{"formula": "Sc2Ni3Pt3", "sg": "Pmmm", "case": "(001) surface, ending in NiPt over ScPt and, on the other side, ending in ScPt over 2 Ni", "xc": "DFT (r2SCAN)", "mean surface energy [J/m²]": 2.13, "mean tensile surface stress averaged over directions [N/m]": 1.6}
{"formula": "VPrO₃", "sg": "P2₁/c, no. 14", "case": "(101̄)-oriented surface, terminated by 2 O, with O beneath", "xc": "r2SCAN+U", "mean surface energy [J/m²]": 1.51, "mean tensile surface stress averaged over directions [N/m]": 1.6}
{"formula": "antiperovskite PtMn₃N", "case": "(100)-oriented surface, MnPt-terminated, with Mn₂N beneath and, on the other side, Mn₂N-terminated, with MnPt beneath", "xc": "DFT (r2SCAN)", "mean surface energy [J/m²]": 1.56, "mean tensile surface stress averaged over directions [N/m]": 2.1}
{"formula": "NiGdSb₂", "sg": "P4/nmm, no. 129", "case": "(001)-oriented surface, terminated by 2 Sb, with Gd beneath and, on the other side, Gd-terminated, with Sb beneath", "xc": "DFT (r2SCAN)", "mean surface energy [J/m²]": 0.87, "mean tensile surface stress averaged over directions [N/m]": 0.8}
{"formula": "AlZn₂LaGe", "sg": "P4/nmm, no. 129", "case": "(001)-oriented surface, terminated by half a plane of Ge, with La beneath and, on the other side, terminated by half a plane of Ge, with 2 Zn beneath", "xc": "DFT (r2SCAN)", "mean surface energy [J/m²]": 1.26, "mean tensile surface stress averaged over directions [N/m]": 1.9}
{"formula": "NaCl-type gadolinium monotelluride", "case": "(111)-oriented surface, Gd-terminated, with Te beneath and, on the other side, Te-terminated, with Gd beneath", "xc": "r2SCAN+rVV10", "mean surface energy [J/m²]": 1.07, "mean tensile surface stress averaged over directions [N/m]": 0.8}
{"formula": "AlGaCu₂Te₄", "sg": "I4̄2m, no. 121", "case": "(103)-oriented surface, terminated by half a plane of Cu, with Te and Ga beneath and, on the other side, terminated by half a plane of Cu, with Te and Al beneath", "xc": "r2SCAN+rVV10", "mean surface energy [J/m²]": 0.57, "mean tensile surface stress averaged over directions [N/m]": 0.2}
{"formula": "SnCuLa₃Se₇", "sg": "P6₃, no. 173", "case": "(0001)-oriented surface, Se-terminated, with 3 La and 3 Se beneath and, on the other side, Sn-terminated, with 3 Se and CuSe₃ beneath", "xc": "r2SCAN+rVV10", "mean surface energy [J/m²]": 0.73, "mean tensile surface stress averaged over directions [N/m]": 1.0}